Pu4Cl5F4 in I4/m by r2SCAN meta-GGA → cell volume per atom 20 Å3/atom